First-principles data

underdense amorphous InGaZnO4 of density 5.53 g/cm³, In atom (neighbours O at 2.08, 2.10 and 2.24 Å; H at 1.68 Å; nearest metal In at 3.37 Å; 1.68 Å from the defect) at an O vacancy with one H 2.4 Å away (charge 0; as H on metal; the missing O was bonded to 2 In and 1 Zn; the metals nearest to the vacant site are In at 1.9 Å, In at 2.3 Å, Zn at 2.4 Å, In at 3.2 Å and Zn at 3.3 Å) | LAK on r2SCAN geometries (remark: not checked against measurements; a learned potential made the glass; the isotropic part lacks core polarization; this form is never the stable one in HSE06) | ¹¹⁵In isotropic hyperfine coupling constant -235 MHz | ¹¹⁵In hyperfine coupling tensor principal component (smallest in magnitude) -221 MHz | intermediate-magnitude principal value of the ¹¹⁵In hyperfine tensor -239 MHz | ¹¹⁵In A-tensor principal value (largest by absolute value) -245 MHz